DFT results

According to GGA-PBEsol, the (100) surface plane of GaCu2BS4 (space group I-4) (12.7 Å thick) has an average distance from each atom to its closest neighbor of 2.030 Å, a height difference between the highest and lowest nuclei in the film of 12.84 Å and a min. internuclear distance of 1.801 Å.

At the r²SCAN level, a gallium dopant on a germanium site (GaGe) in Pd2CaGe2 (space group I4/mmm) (with 25% gallium) shows an electronic density of states near the Fermi level (within about 0.4 eV) of 0.486 states/eV per atom.

According to LDA, the (100) surface plane of B27 titanium monosilicide (6.5 Å thick) has an E_vac − EF of 3.27 eV.

According to GGA-PBEsol, the (110) surface of HfZrO4 (space group I41/a) (3.6 Å film) has a specific surface energy of 0.99 J/m2.

At the r2SCAN+rVV10 level, a 2D slab of MoWS2Te2 (space group Cm) (1 monolayer) shows a calculated VBM–CBM gap of 1.22 eV.

According to GGA-PBEsol, a slab cut parallel to the (10-10) plane of K2RhF6 (potassium hexafluororhodate(IV)) (thickness ~10 Å, Cs replacing the outermost K atoms) has a net spin moment of 0.11 μB/atom.

According to GGA-PBE, PdCo (space group C2/m) has a lattice parameter a of 8.945 Å, a b-axis length of 2.681 Å, a c of 4.571 Å, a density of 10.29 g/cc, an average distance from each atom to its closest neighbor of 2.539 Å and a cell angle beta (conventional cell) of 103.3 deg.

At the HSE level, a neutral scandium vacancy defect (VSc) (site 1 of 2) in Al3InSc2N6 (space group Amm2) (24-atom simulation cell) (remark: doubtful: the moment doesn't fit the electron count, so bands are partly filled on this k-mesh) shows a calculated largest eigenvalue gap in the neighborhood of the Fermi level of 1.848 eV, a calculated E_gap (HOMO-LUMO) of 0.000 eV, a M_tot per cell of 1.499 μ_B and a highest spin moment of any atom of 0.506 μ_B.

According to GGA-PBEsol, a zinc dopant on a cadmium site (ZnCd) (4-fold site) in Sc2CdO4 (space group R3m) (site fraction 1/4) has a lattice parameter a of 6.291 Å, a c of 15.73 Å, an average bond length at the dopant site (4 nearest neighbors) of 2.015 Å and a ΔV_atom/V_atom of -2.655 %.

At the GGA-PBEsol level, the (11-20) surface plane of rhombohedral elemental bismuth (space group R-3m) (13.6 Å thick) shows an average distance from each atom to its closest neighbor of 3.030 Å, a height difference between the highest and lowest nuclei in the film of 11.10 Å and a min. internuclear distance of 3.024 Å.

At the GGA-PBE level, NaLiSc2Te4 (space group P4/mmm) shows a lattice parameter a of 6.020 Å and a c of 5.844 Å.

At the LDA level, a lead dopant on a gallium site (PbGa) (next to 4 P) in Ga4P3As (space group P-4m2) (site fraction 1/16) shows a lattice parameter a of 3.889 Å, a c of 10.98 Å, an average bond length at the dopant site (4 nearest neighbors) of 2.634 Å and a ΔV_atom/V_atom of 2.732 %.